First-principles data

Compound; Space group; Case; Theory; Remark; Result
an O vacancy in amorphous Ga-Zn oxide (Ga:Zn = 2:1); -; 168-atom sample no. 1; DD-PBE0; "a learned potential made the glass; not checked against measurements"; EC − ε(+2/0) with each charge state at its lowest-energy site 0.69 eV
wurtzite aluminum nitride; P6_3mc; carbon-hydrogen pair (C_{N}–H_{i}), charge +1, spin 1/2, about Cs symmetry, nucleus: H with 1 C at 1.10 Å, part of the defect, 1.1 Å from the atom with the most spin; DD-PBE0 on HSE06 geometries; -; "isotropic component of the ¹H hyperfine tensor -36.6 MHz; T(¹H) (A∥ = A_iso + 2T) -15.2 MHz; Voronoi spin population of the atom 0.057 electrons"
ordered Ge0.25Si0.75; P-4m2; substitutional manganese impurity at the silicon site (Mn_{Si}), ordered alloy, Wyckoff position 2g with 2 Si and 2 Ge neighbors at an average distance of 2.38 Å, chemical potentials of the pure elements; HSE06; "a hybrid suits this metal reservoir poorly; not checked against measurements"; "energy of defect formation with the Fermi level at the gap centre 1.69 eV; equilibrium charge state for a mid-gap Fermi level -1 e; formation energy at the VBM for charge state +1 1.56 eV; formation energy at the VBM for charge state 0 1.69 eV; formation energy at the VBM for charge state -1 2.15 eV"
dimerized Si(100) (2×1) with a monolayer of H, one on each dimer atom; -; reacted SF6 (split into F4S (with no bond to the surface) and 2 × F (on Si)), surface concentration Γ = 0.85 nm⁻²; r2SCAN on r2SCAN+rVV10 geometries; other products may be lower; adsorption-induced vacuum level shift ΔE_vac (relative to the surface without adsorbate) 0.37 eV
amorphous InGaZnO4 with 6.9 OH per nm²; -; "reaction O-H* + O-SiCl3* → (O)2SiCl2* + HCl (later ligand exchange; following O-H* + SiCl4 → O-SiCl3* + HCl; the grafted Si is bonded to one O of the surface), 1.16 nm² cell"; RPBE//r2SCAN+rVV10; "r2SCAN+rVV10 missed its lab check on barriers; may be largely strain; one patch of a glass that a learned potential made"; "activation energy 0.91 eV; reverse activation energy from the adsorbed products 0.95 eV"
amorphous-phase Ga2O3; -; "O atom (bonded to 3 Ga; 2.59 Å from the defect) at an O vacancy holding two H (charge 0; as two H on metals; the missing O was bonded to 4 Ga; nearest metals Ga at 1.8 Å, Ga at 2.1 Å, Ga at 2.2 Å, Ga at 2.3 Å and Ga at 3.2 Å)"; r2SCAN; "such values missed their lab check; a learned potential made the glass"; "NQCC C_Q for ¹⁷O 4.68 MHz; electric field gradient asymmetry parameter 0.47"
AlMeCl2 adsorbed on bare W(110); -; coverage 0.88 per nm², reacted: split into AlCH3 (on W) and 2 × Cl (on W), 2 Al-Cl bonds opened; rev-vdW-DF2; "the same calculation in r2SCAN+rVV10 missed its lab check; counts from the monomer, though the vapour can be largely dimers; other products may be lower"; reactive adsorption energy E_ads vs. gas-phase adsorbate (more negative = stronger binding) -3.22 eV
H at an interstitial site in amorphous In-Ga-Zn oxide (In:Ga:Zn = 2:1:3 at. ratio); -; 162-atom model no. 4, EF = E_CBM, chemical potential from ½H2; HISS; "a learned potential made the glass; the activation energy is too high, to judge by measurements; the highest saddle's energy is only estimated"; ΔEf(min) + ΔEm(long-range) for charge state +1 0.28 eV
baddeleyite (zirconium dioxide); -; substitutional chlorine impurity at the oxygen site (Cl_{O}), most favourable atomic arrangement for each defect charge; HSE06; "the supercell may bias an open shell's anisotropy; not checked against measurements"; "CTL (+1/0) referenced to the valence band edge, cell volume changed hydrostatically by -1.5% 4.920 eV; CTL (+1/0) referenced to the valence band edge, cell volume changed hydrostatically by +1.5% 4.863 eV; Fermi level above EV at which the stable charge state changes between +1 and 0, with -2% biaxial strain in the (001) plane 4.970 eV; Fermi level above EV at which the stable charge state changes between +1 and 0, with +2% biaxial strain in the (001) plane 4.839 eV; ε(+1/0) − E_VBM under [100] uniaxial stress at -1% strain 4.927 eV; ε(+1/0) − E_VBM under [100] uniaxial stress at +1% strain 4.837 eV"
Si0.5Ge0.5(100)-(2×1), with one H on each dimer atom; -; "band of the symmetric Hf-N stretch of N bonded to two C and Hf (mixed with the rock of CH3 bonded to N; one mode per cell) at the reacting site after the step Si-H* + Hf(NMe2)4 → Si-Hf(NMe2)3* + HNMe2, 1.2 nm² cell"; r2SCAN+rVV10; "one random arrangement of the alloy; the product may have lower forms"; "vibrational frequency in the harmonic approximation 539 1/cm; harmonic frequency with H replaced by D 478 1/cm"
gas-phase dissociative ionization e⁻ + SiF3(dmp) → SiF2(dmp) + F⁺ + 2 e⁻; -; dmp: 3-dimethylaminopropyl; r2SCAN-D4//ωB97X-D3(BJ); not checked against measurements; thermochemical threshold Eth(0 K) 24.20 eV
Si-for-Ni substitution at the (110) twin boundary of MnP-structure NiSi; -; solute coverage 2.94 atoms/nm²; LAK + Landauer transport; "the same calculation in r2SCAN missed its lab check on pure metals' clean boundaries; may not be converged"; "excess specific resistance relative to the clean boundary 0.13 fΩ m²; RA product 1.32 fΩ m²; mean electron reflection probability 44.2 %; Landauer conductance per unit area 0.3346 ×10¹⁵ S/m²"
amorphous hydrogenated silicon carbonitride (a-SiCN:H) containing 39 at.% hydrogen (Si36N22C28H54 model); -; reaction Si-CH3 + H2S → Si-SH + CH4 of one molecule with one Si-CH3 bond, single site chosen for a low-energy transition state: bond length 1.87 Å, Si under attack with 1 N and 3 C neighbors, departing C with 3 H and 1 Si neighbors and angles to the bond of 111°, 111° and 112°; r2SCAN+rVV10; "the glass is a bond-switching model; the highest of 2 saddles; a higher saddle may lie on the way"; zero-point energy (ZPE) contribution to the transition state energy, referenced to the isolated molecule and the empty glass 0.00 eV
monoclinic hafnia; P2_1/c; sulfur-hydrogen pair (S_{O}–H_{i}), charge +1, on the O site with 3 Hf at 2.04 to 2.14 Å, atom: S with 5 Hf at 2.37 to 3.20 Å and 8 O at 2.67 to 3.02 Å, part of the defect; HSE06 ΔSCF on r2SCAN geometries; such values missed their lab check, which had only other elements; S 2p core-level binding energy shift relative to substitutional S on the O site in charge state 0 0.32 eV
cyclo-[C(C(CH2)2)CH(O)CHC(C)CHCH] on Ru(0001); -; -; r2SCAN+rVV10//rev-vdW-DF2; the same calculation in rev-vdW-DF2 missed its lab check; formation energy relative to CH4(g), H2O(g) and H2(g) 9.49 eV
amorphous hydrogenated silicon carbonitride (a-SiCN:H) containing 21 at.% hydrogen (Si46N32C26H28 model); -; one N2 molecule; transition-state theory on r2SCAN+rVV10; "not checked against measurements; the glass is a bond-switching model; for the intact gas, which may also react with the glass; may be too low, as a cell with no path isn't counted; uncertain by an order of magnitude or more; a real film may be far more permeable; in some cells the gas only turns or shifts at the saddle, or the gas is partly an ion, which semilocal DFT favours, or the top is approximate, as no saddle converged"; "log10 permeability in mol/(m s Pa) at 25 °C (dilute-gas limit, median of 4 cells) -50.5; log10 permeability in mol/(m s Pa) at 200 °C (dilute-gas limit, median of 4 cells) -37.6; log10 permeability in mol/(m s Pa) at 400 °C (dilute-gas limit, median of 4 cells) -30.9"
the gas-phase reaction AlCl3(C2H4) → AlCl3 + C2H4; -; -; ωB97M-V//PBE0-D3(BJ); this method missed its lab check; "bond dissociation energy at 298 K (as an enthalpy) 56.0 kJ/mol; ΔG_rxn at 298 K and 1 bar 17 kJ/mol; ΔG_rxn at 500 K and 1 bar -11 kJ/mol; ΔG_rxn at 700 K and 1 bar -38 kJ/mol"
reaction Rh(acac)(CO)2* + O* → Rh(CO)2* + CH3C(O)2CHC(CH3)O* on Rh(111); -; acac: acetylacetonate; r2SCAN+rVV10//rev-vdW-DF2; "this method puts whole depositions too far uphill; the slab's lower magnetic state isn't used"; ΔrE for separately adsorbed species 1.11 eV
pristine (100) surface of TiN; -; "reaction RuCp2 → C10H9Ru* + H* (by C-H scission, with the H going to the surface's N; RuCp2 = bis(cyclopentadienyl)ruthenium) at a full inhibitor layer of pyridine (bound by pyridine → C5H4N* + ½ H2; 4.5 per nm²), in-plane cell area 1.78 nm², pressure of the gas 10 Pa"; transition-state theory on optB88-vdW//r2SCAN+rVV10; "not checked against measurements; from a constrained structure, not a true saddle; the final products' energy is unknown; with estimated vibrations"; "log10(r_net / s⁻¹) per site at 150 °C, competing reactions neglected -39.9; log10(r_net / s⁻¹) per site at 250 °C, competing reactions neglected -32.2; log10(r_net / s⁻¹) per site at 350 °C, competing reactions neglected -27.0"
bare α-Al2O3(0001); -; "surface O atom (bonded to 2 Al, and to Hf of the adsorbate; 0.1 Å above the adsorbate-free surface's top heavy atom) beside the adsorbed product of the step HfCl4 → HfCl3* + Cl*, coverage 0.73 per nm²"; PBEsol ΔSCF on r2SCAN+rVV10 geometries; "its lab check passed, but had no case like this; the product may have lower forms"; "binding energy Eb of the oxygen 1s level with respect to the vacuum level of the surface without adsorbates (calibrated to one measured line) 535.43 eV; O 1s CLS relative to the substrate component -0.03 eV"
hydrogen-terminated GaN(000-1) surface; -; "reaction Ga(CH3)3(g) + H* → Ga(CH3)2* + CH4(g) (exchange with a surface group; the molecule's C atom bonds to the surface group's H atom, and the rest of the molecule stays on the surface) at a surface N atom, fractional H surface coverage 0.75, slab supercell with 1.05 nm² surface area per side"; HSE06-D3(BJ)//r2SCAN+rVV10; not checked against measurements; "adsorption energy before reaction (negative if bound) -1.94 eV; E(separated products) − E(separated reactants) -1.09 eV; reaction energy to the adsorbed product state, referenced to the separated reactants, before desorption -1.29 eV; product desorption energy 0.20 eV"
an antiparallel bilayer of PtSe2 in AbC AcB stacking; -; at +4% biaxial strain, sites lettered from the bottom, anions in capitals; rev-vdW-DF2 with spin-orbit coupling; not checked against measurements; "vacuum-aligned VBM (upper-side vacuum as zero, at 0.21 of the Γ-to-K path) -5.179 eV; layer 1 character of the valence-band maximum (bottom layer = 1) 52 %; layer 2 character of the valence-band maximum (bottom layer = 1) 48 %; vacuum-aligned CBM (top-side vacuum, 0.50 of the way from Γ to M) -4.897 eV; CBM weight on layer 1 from the bottom 45 %; CBM weight on layer 2 from the bottom 55 %"
bare Ir(111) surface; -; "Sn atom (in Cl3Sn; bonded to 3 Cl, and to Ir of the surface) of reacted SnCl4 (split into Cl3Sn (on Ir) and Cl (on Ir)), surface concentration Γ = 0.98 nm⁻²"; r2SCAN+rVV10; other products may be lower; "min. Sn-Cl bond distance 2.61 Å; longest Sn-Cl bond distance 2.81 Å; interatomic distance of the Sn-Ir bond (adsorbate to substrate) 2.64 Å; height along the surface normal, measured from the adsorbate-free slab's topmost heavy atom 2.6 Å"
silicon nitride (Si3N4); P6_3/m; β-Si3N4 structure, uniaxial tensile stress along [0001]; r2SCAN; -; "transverse strain along [2-1-10] at 15% tensile strain -2.9 %; transverse strain along [2-1-10] at 17.5% tensile strain -3.5 %; transverse strain along [2-1-10] at 20% tensile strain -4.2 %; transverse strain along [2-1-10] at 22.5% tensile strain -5.0 %; transverse strain along [2-1-10] at 25% tensile strain -6.0 %; transverse strain along [2-1-10] at 26.2% tensile strain -6.8 %"